the (101) In2Pt surface (#140) (8.5 Å thick layer) was studied in PET-OMat-S (machine-learned potential), where its surface energy equals 0.61 J m⁻².
Within r²SCAN+SOC, Ge substituting for C (site 2 of 8) in WSi7C8 (Pm) (1 in 16) (remark: doubtful: it includes the strain energy of another functional's geometry) is found to have an energy of substitution of 4.32 eV.
AlCo2Zr2 (#71) was studied in r²SCAN, where its cell parameter a equals 4.028 Å, its b lattice parameter equals 5.231 Å, its unit-cell edge length c equals 7.517 Å, its ρ equals 6.863 g/cc, its average nearest-neighbour interatomic distance equals 2.513 Å and its shortest nearest-neighbor distance equals 2.421 Å.
AlZn2Hf5 (#69) was studied in PBEsol (remark: doubtful: it relaxed to a cell whose proportions differ from the given one's by over 8%), where its cell volume per atom equals 18.5 Å³ per atom.
SnRhTe (#14) was studied in r²SCAN+rVV10 (remark: doubtful: the gap is so narrow that the bands may be inverted), where its hole effective mass (harmonic mean over directions) equals 0.250 m0.
Within SOGGA, a neutral W vacancy (next to 4 Mo and 4 Ta) in Mo3W4Ta (#47) (relative to the pure elements, supercell of 32 atoms) (remark: doubtful: it includes the strain energy of another functional's geometry) is found to have a defect formation enthalpy ΔH_f of 3.79 eV.
Pd-site Mg in beta-CuPd (doped with 12.5% magnesium) was studied in HSEsol, where its density of states within about 0.4 eV of the Fermi energy equals 0.179 states/eV per atom.
A neutral N vacancy (site 6 of 6) in NbTi3Zr2N6 (#25) (relative to the pure elements, supercell of 48 atoms) was studied in r²SCAN+D3(BJ)-ATM, where its defect formation enthalpy ΔH_f equals 2.71 eV.
A neutral Rh self-interstitial in RhLaSr2 (#8) (supercell size: 36 atoms) was studied in HSE06, where its density of states within about 0.4 eV of the Fermi energy equals 0.614 states/eV per atom.
Within HSE06, RuZn6 (Fm-3m) is found to have a density of states within about 0.4 eV of the Fermi energy of 0.296 states/eV per atom.
A neutral W vacancy (site 1 of 3) in AlW6Ta (#123) (supercell size: 32 atoms) was studied in r²SCAN, where its avg. 1NN radial relaxation around the defect (+ outward, − inward) equals -0.067 Å and its maximum atomic displacement in the host lattice equals 0.204 Å.
Within LDA, the (10-10) NiMg2Si surface (#194) (10.6 Å thick layer) is found to have a density of states within about 0.4 eV of the Fermi energy of 0.375 states/eV per atom.